Na2NiCrF7 [Imma] was studied in r²SCAN+U (remark: without LO-TO splitting), where its highest zone-center phonon frequency equals 600 cm-1.